DFT results

Crystal; Symmetry; Case; Functional; Remark; Result
beta-Si3N4; P63/m; germanium-hafnium pair (Ge_{Si}–Hf_{Si}), charge -2, atom: N with 1 Si at 1.65 Å, 1 Hf at 1.92 Å and 1 Ge at 1.93 Å, 1.8 Å from the defect; PBEsol ΔSCF on r2SCAN geometries; such values missed their lab check; "N 1s XPS chemical shift vs. the equivalent site in the defect-free crystal -2.70 eV; N 1s BE shift referenced to the mean over N sites in the pristine host -2.61 eV"
cubic Y2O3; Ia-3; nitrogen-silicon pair (N_{O}–Si_{Y}), charge -2, on the Y site with 6 O at 2.25 to 2.33 Å, atom: N with 1 Si at 1.72 Å and 3 Y at 2.33 to 2.40 Å, part of the defect; PBEsol ΔSCF on r2SCAN geometries; such values missed their lab check; N 1s BE shift referenced to the nitrogen-on-oxygen defect with charge -1 0.49 eV
pristine monoclinic HfO2(001); -; N atom (bonded to H and 2 C, and to Hf of the surface) of intact adsorbed HNMe2, surface coverage 0.95 nm⁻²; PBEsol ΔSCF on r2SCAN+rVV10 geometries; "not checked against measurements; the surface is metastable, as it has a lower form"; N 1s CLS vs. N bonded to H and 2 C in gas-phase HNMe2 0.95 eV
amorphous Ta2O5 with a surface OH density of 4.7 nm⁻²; -; "N atom (in C6H18N3Ta; bonded to 2 C and Ta; one of 3 alike) of the adsorbed product of the step O-H* + O-Ta(NMe2)4* → (O)2Ta(NMe2)3* + HNMe2 (earlier: Ta(NMe2)5 binds at O-H and loses NMe2 as HNMe2), surface coverage 0.79 nm⁻²"; HSE06 ΔSCF on r2SCAN+rVV10 geometries; "not checked against measurements; one small patch, and a learned potential made the glass; the surface is metastable, as it has a lower form; the product may have lower forms"; shift of the N 1s binding energy relative to N bonded to 2 C and Ta in gaseous Ta(NMe2)5, mean over 5 alike atoms 0.80 eV
Si0.5Ge0.5(100)-(2×1), with one H on each dimer atom; -; "N atom (in C6H18AlN3; bonded to 2 C and Al; one of 2 alike) of reacted Al(NMe2)3 (inserted into a surface Ge-Si bond), coverage 0.82 per nm²"; PBEsol ΔSCF on r2SCAN+rVV10 geometries; "not checked against measurements; one random arrangement of the alloy; other products may be lower"; binding-energy shift of the N 1s photoelectron peak relative to N attached to 2 C and one Al in gaseous tris(dimethylamino)alane -1.36 eV
4H-SiC; -; aluminum-nitrogen pair (Al_{Si}–N_{C}), 4H polytype, charge 0, on the Si site with 4 C at 1.88 to 1.89 Å and the C site with 4 Si at 1.88 to 1.90 Å, atom: N with 3 Si at 1.86 to 1.87 Å and 1 Al at 2.00 Å, part of the defect; HSE06 ΔSCF on r2SCAN geometries; such values missed their lab check; N 1s BE shift referenced to the nitrogen-on-carbon defect with charge +1 -0.85 eV
hydroxylated anatase TiO2(001), with 4.7 terminal OH per nm²; -; "N atom (in C2H8NOTi; bonded to H, 2 C and Ti; donating an H bond to O) of the adsorbed product of the step (O)2Ti(NMe2)2* + H2O → (O)2Ti(NMe2)(OH)* + HNMe2 (earlier: Ti(NMe2)4 binds at O-H and loses NMe2 as HNMe2, then the grafted group loses NMe2 as HNMe2 to another O-H), coverage 0.78 per nm²"; r2SCAN ΔSCF on r2SCAN+rVV10 geometries; "not checked against measurements; the real surface's full reconstruction is left out; one NMe2 had taken a further hydrogen beforehand, which the equation doesn't show; the product may have lower forms"; "N 1s XPS chemical shift vs. N bonded to 2 C and Ti in gas-phase Ti[N(CH3)2]4 3.20 eV; initial-state part of the N 1s shift (relative to N bonded to 2 C and Ti in gaseous Ti(NMe2)4) 3.59 eV; final-state (screening) part of the N 1s shift (relative to N bonded to 2 C and Ti in gaseous Ti(NMe2)4) -0.39 eV"
α-cristobalite SiO2(101) with 4.9 Q³ silanols/nm²; -; "N atom (in C6H18N3Zr; bonded to 2 H and Zr; accepting an H bond from O) of the adsorbed product of the step O-Zr(NEtMe)3* + NH3 → O-Zr(NH2)(NEtMe)2* + HNEtMe (earlier: Zr(NEtMe)4 binds at O-H and loses NEtMe as HNEtMe), surface coverage 0.61 nm⁻²"; HSE06 ΔSCF on r2SCAN+rVV10 geometries; "not checked against measurements; the product may have lower forms"; ΔEB(N 1s) relative to N bound to 3 H in NH3(g) -2.16 eV